First-principles data

| crystal | case | functional | cell length a [Å] | cell length c [Å] | mean distance between the dopant and its 6 nearest neighbours [Å] | relative change in mean atomic volume [%] |
|---|---|---|---|---|---|---|
| anti-CdI2-type Ti2O | substitutional N impurity at the O site, 11.1% N | r²SCAN | 2.960 | 4.796 | 2.096 | 0.192 |